Formula & Case & Method & Remark & Result \\
\hline
thermal ALD of IrSi on Si-terminated IrSi(011) (axes b < a < c) from Ir(acac)3, then SiHCl3, then H2 & doses: 10 Pa for 2 s then 100 Pa for 10 s then 100 Pa for 10 s, with 5 s purges, acac: acetylacetonate & a mean-field microkinetic model on r²SCAN+rVV10//rev-vdW-DF2 (worse than guessing on published processes) & this model missed its lab check; growth from the precursor alone may be false; the model has no sink for the precursor's carbon, so any that stays limits growth; some by-products' volatility is assumed; unlimited, CVD-like growth from an endless supply of gas, off the film's composition, with solid C favoured & net Ir growth per cycle (400 °C) 5.5 atoms/nm²; net Si growth per cycle (400 °C) 2.4 atoms/nm² \\
thermal ALD of iridium on the Ir(211) surface by sequential exposure to dicarbonyl(cyclopentadienyl)iridium(I) and H2O & doses: 10 Pa for 2 s then 100 Pa for 10 s, with 5 s purges & a mean-field microkinetic model on rev-vdW-DF2 (worse than guessing on published processes) & this model missed its lab check; every site acts as a step edge in the model; the precursor already loosens a ligand as it lands; the model has no sink for the precursor's carbon, so any that stays limits growth; no growth of Ir, with solid C favoured; that may be false, as this functional puts deposition too far uphill; a gap in growth may be false, as a full layer can jam in the model & net Ir growth per cycle (200 °C) 0.00 atoms/nm² \\